At the r²SCAN+rVV10 level, Fm-3m Rb2SnCl6(110) on F-43m GaAs(110) shows a work per unit area to separate the interface into two free surfaces of 0.364 J/m2, a minimum interfacial distance of 2.25 Å and an interfacial dipole shift of -0.0154 eV. According to r²SCAN+rVV10, the Fm3̄m PaN(110)/Fd3̄m LiZn(110) interface has a work per unit area to separate the interface into two free surfaces of 1.75 J/m2, a minimum interfacial distance of 2.09 Å and a work function difference (PaN minus LiZn) of -1.10 eV. At the r²SCAN+rVV10 level, the Pnma GeSe(100)/F4̄3m InSb(110) interface shows a work per unit area to separate the interface into two free surfaces of 0.273 J/m2, a minimum interfacial distance of 3.14 Å and an interfacial dipole shift of 0.246 eV. According to r²SCAN+rVV10, F-43m ScPtSb(110) on Pnnm InS(100) has a work per unit area to separate the interface into two free surfaces of 1.24 J/m2, a minimum interfacial distance of 2.53 Å and an interfacial dipole shift of -1.22 eV. At the r²SCAN+rVV10 level, the P6₃/mmc Pt₂B(0001)/P6/mmm YCu₅(0001) interface shows a work per unit area to separate the interface into two free surfaces of 4.25 J/m2, a minimum interfacial distance of 2.67 Å and a work function difference (Pt₂B minus YCu₅) of 1.31 eV. At the r²SCAN+rVV10 level, the Pm3̄m CsCl(110)/I4/mcm Ba₃TiS₅(001) interface, fit 2 shows a work per unit area to separate the interface into two free surfaces of 0.509 J/m2, a minimum interfacial distance of 3.03 Å and an interfacial dipole shift of -0.851 eV. At the r²SCAN+rVV10 level, the P4₂/mnm FeF₂(101)/C2/c CaAl₄O₇(100) interface shows a work per unit area to separate the interface into two free surfaces of 1.31 J/m2, a minimum interfacial distance of 1.81 Å and an interfacial dipole shift of 1.36 eV. According to r²SCAN+rVV10, Im-3m Nb(110) on P31c Si3N4(10-10) (remark: this method failed a lab check: work of separation) has a work per unit area to separate the interface into two free surfaces of 4.01 J/m2. According to r²SCAN+rVV10, the Pa3̄ SrN₂O₆(110)/F4̄3m AlAs(110) interface, fit 2 has a work per unit area to separate the interface into two free surfaces of 0.517 J/m2, a minimum interfacial distance of 1.92 Å and an interfacial dipole shift of -1.31 eV. According to r²SCAN+rVV10, the Pnma PtSi(101)/P4̄m2 HgCdTe₂(100) [zincblende (110)] interface (remark: this method failed a lab check: work of separation) has a work per unit area to separate the interface into two free surfaces of 1.17 J/m2. At the r²SCAN+rVV10 level, the F4̄3m ZnTe(110)/Fm3̄m KCl(100) interface shows a work per unit area to separate the interface into two free surfaces of 0.165 J/m2, a minimum interfacial distance of 2.47 Å and an interfacial dipole shift of 1.18 eV. At the r²SCAN+rVV10 level, Cmcm SrSn(010) on P-3m1 Er2O2Se(0001) (remark: this method failed a lab check: work of separation) shows a work per unit area to separate the interface into two free surfaces of 0.646 J/m2. At the r²SCAN+rVV10 level, F-43m BeSe(110) on I41/amd SrCu2O2(100) shows a work per unit area to separate the interface into two free surfaces of 0.402 J/m2, a minimum interfacial distance of 2.34 Å and an interfacial dipole shift of -0.337 eV. At the r²SCAN+rVV10 level, the R3̄ CaSnO₃(0001)/P6₃/mmc GaSe(0001) interface shows a work per unit area to separate the interface into two free surfaces of 0.313 J/m2, a minimum interfacial distance of 3.14 Å and an interfacial dipole shift of -0.205 eV. According to r²SCAN+rVV10, the P6₃/mmc Cd(0001)/P2₁/m HfSe₃(001) interface (remark: this method failed a lab check: work of separation) has a work per unit area to separate the interface into two free surfaces of 0.708 J/m2. According to r²SCAN+rVV10, Ia-3 Sc2O3(110) on Fm-3m K2SnCl6(110), fit 2 has a work per unit area to separate the interface into two free surfaces of 0.304 J/m2, a minimum interfacial distance of 2.65 Å and an interfacial dipole shift of -0.0238 eV. According to r²SCAN+rVV10, the F4̄3m BP(110)/Pnma SrSnO₃(001) interface has a work per unit area to separate the interface into two free surfaces of 2.72 J/m2, a minimum interfacial distance of 1.43 Å and an interfacial dipole shift of 1.52 eV. At the r²SCAN+rVV10 level, Fe(110) on Ta2C(0001) (anti-CdI2 structure) shows a reversible work per unit area to separate the interface into two free surfaces of 5.42 J/m2, a work of adhesion (capped at twice the metal surface energy) of 5.42 J/m2, a Young contact angle θY of 24.6 deg and an equilibrium interfacial distance d0 of 2.23 Å. At the r²SCAN+rVV10 level, the P6₃/mmc MoSe₂(0001)/Fm3̄m GeTe(111) interface shows a work per unit area to separate the interface into two free surfaces of 0.330 J/m2, a minimum interfacial distance of 3.13 Å and an interfacial dipole shift of -0.0427 eV. According to r²SCAN+rVV10, the Fm3̄m Pt(111)/P4̄m2 InGaAs₂(100) [zincblende (110)] interface, fit 4 (remark: this method failed a lab check: work of separation) has a work per unit area to separate the interface into two free surfaces of 2.32 J/m2. At the r²SCAN+rVV10 level, Na(110) deposited on N-terminated TaN(101̄2) (tungsten carbide structure) shows a reversible work per unit area to separate the interface into two free surfaces of 1.55 J/m2, a work of adhesion (capped at twice the metal surface energy) of 0.526 J/m2, a Young contact angle θY of 0 deg and an equilibrium interfacial distance d0 of 1.24 Å. At the r²SCAN+rVV10 level, the F4̄3m InP(110)/Fddd SrN₆(011) interface shows a work per unit area to separate the interface into two free surfaces of 0.622 J/m2, a minimum interfacial distance of 2.35 Å and an interfacial dipole shift of 0.369 eV. At the r²SCAN+rVV10 level, the F4̄3m AlAs(110)/P4₂/ncm AuI(001) interface shows a work per unit area to separate the interface into two free surfaces of 0.187 J/m2, a minimum interfacial distance of 3.57 Å and an interfacial dipole shift of 0.0784 eV. At the r²SCAN+rVV10 level, the Pm3̄m LaCd(110)/F4̄3m LiZnN(110) interface (remark: this method failed a lab check: work of separation) shows a work per unit area to separate the interface into two free surfaces of 1.67 J/m2.